[DFT-r2SCAN] AlLiS8Sc4 [F-43m, cubic]: magnetic moment = 0.0 μB/atom
[r2SCAN+rVV10] Al3CdIrLi2Pt [Pmm2, orthorhombic]: magnetic moment = 0.0 μB/atom
[DFT-r2SCAN] BaCoO3 [Pm-3m, cubic]: magnetic moment = 0.6 μB/atom
[DFT-r2SCAN] F5ScSr [C2/c, monoclinic]: magnetic moment = 0.0 μB/atom
[r2SCAN+rVV10] PbSnTe2 [Fd-3m, cubic]: magnetic moment = 0.0 μB/atom
[DFT-r2SCAN] Au3BeAl5 [Imm2]: magnetic moment = 0.0 μB/atom
[DFT-r2SCAN] Ba2WS5 [I4/mcm]: magnetic moment = 0.0 μB/atom
[DFT-r2SCAN] AlF3 [P4_2/m, tetragonal]: magnetic moment = 0.0 μB/atom
[r2SCAN+U] Mn4O5Zn [I4/m, tetragonal]: magnetic moment = 0.0 μB/atom
[DFT-r2SCAN] CMoSr [P-3m1, trigonal]: magnetic moment = 0.0 μB/atom
[r2SCAN+U] Cu3NiO4 [P-1, triclinic]: magnetic moment = 0.1 μB/atom
[DFT-r2SCAN] B32C17Ti17W16 [P-6m2, hexagonal]: magnetic moment = 0.0 μB/atom
[r2SCAN+rVV10] Cu5S4Y [P2_1/c, monoclinic]: magnetic moment = 0.0 μB/atom
[r2SCAN+rVV10] AlNiS4Sc [P2/c, monoclinic]: magnetic moment = 0.0 μB/atom
[DFT-r2SCAN] GeNi2Zr [P6_3/mmc, hexagonal] (remark: the magnetic order is undecided): magnetic moment = 0.1 μB/atom
[DFT-r2SCAN] LaIrCl [P-3m1]: magnetic moment = 0.0 μB/atom
[r2SCAN+rVV10] CuI5P [P3, trigonal]: magnetic moment = 0.0 μB/atom
[DFT-r2SCAN] Fe4Sn12Sr3Th [Pm-3n, cubic]: magnetic moment = 0.0 μB/atom
[DFT-r2SCAN] ThC [R-3m]: magnetic moment = 0.0 μB/atom
[r2SCAN+rVV10] NaMgScTe3 [R3m]: magnetic moment = 0.0 μB/atom
[DFT-r2SCAN] Y2Zn2O5 [Pna21]: magnetic moment = 0.0 μB/atom
[DFT-HSE06] Be2Cu3O5 [P4_2/mmc, tetragonal]: magnetic moment = 0.0 μB/atom
[DFT-r2SCAN] SrSc2SiO6 [Cmc21]: magnetic moment = 0.0 μB/atom
[DFT-r2SCAN] F6HfV [Fm-3m, cubic]: magnetic moment = 0.0 μB/atom